Simulation summary

Formula  Symmetry  Case  Theory  Remark  Result
KNaTl2Br4  P2/m  Pb substituting for Tl (site 1 of 2), 1 in 8  DFT (PBEsol)  -  theoretical widest gap in the density of states around E$_{F}$ 1.891 eV; theoretical energy gap between occupied and unoccupied states 0.200 eV
MnSrBa$_{2}$S$_{5}$O  I4mm, tetragonal  -  DFT (PBEsol)  -  E$_{form}$ -1.42 eV/atom
V7Al  R-3m  Ge substituting for Al, 1 in 4  HISS  -  near-Fermi-level density of states (DOS, window half-width ≈ 0.4 eV) 0.744 states/eV per atom
Pt$_{4}$CuSe$_{8}$ (platinum copper selenide)  R-3m, rhombohedral  neutral platinum self-interstitial, 26-atom cell  DFT (r2SCAN)  -  near-Fermi-level density of states (DOS, window half-width ≈ 0.4 eV) 0.232 states/eV per atom
Hf$_{2}$Ge (hafnium germanide)  I4/mcm, tetragonal  potassium replacing hafnium, 1 in 16  DFT (r2SCAN)  -  lattice constant a 6.651 Å; c-axis length 5.349 Å; ⟨d$_{NN}$⟩ (dopant site, 15-fold coordination) 3.298 Å; change in cell volume per atom 2.714 %
intermetallic La$_{2}$Rh  R-3m, rhombohedral  -  PET-OMat-S (machine-learned potential)  without LO-TO splitting  highest optical phonon frequency at Γ 126 cm⁻¹
Ca2In2Bi3  C2/m  -  DFT (PBEsol)  -  lowest Γ-point phonon frequency excluding acoustic modes (imaginary reported as negative) 38.71 cm⁻¹
V$_{2}$Sn$_{3}$Se$_{10}$ (vanadium tin selenide)  C2/m, monoclinic  -  HSE12s  -  largest on-site spin moment 1.883 Bohr magnetons
SrAs (strontium arsenide)  P-6m2, hexagonal  (11-20) face, 7.2 Å film  r²SCAN+SOC  doubtful  near-Fermi-level density of states (DOS, window half-width ≈ 0.2 eV) 0.444 states/eV per atom
Sc$_{5}$AsSe$_{5}$  C2/m, monoclinic  (100) face, 11.4 Å film  DFT (r2SCAN)  -  surface formation energy 1.32 J m⁻²
GaCoB$_{2}$O$_{6}$  R-3, rhombohedral  neutral missing oxygen atom, 40-atom cell  DD-PBE0  -  theoretical energy gap between occupied and unoccupied states 1.135 eV; M$_{tot}$ per cell 14 Bohr magnetons; largest on-site spin moment 3.190 Bohr magnetons
intermetallic LaPd$_{2}$Al$_{2}$  P4/nmm, tetragonal  silver replacing palladium (4-fold site), 1 in 16  PET-MAD-S 1.6 (machine-learned potential)  -  substitution energy E$_{sub}$ 1.26 eV